First-principles data

Zn2BaO3 [Cmc21] by PBEsol => bulk modulus 101 GPa